DFT results

- B₂S₂O₉ in C2, no. 5: r2SCAN+rVV10 magnetization M 0.00 μB/atom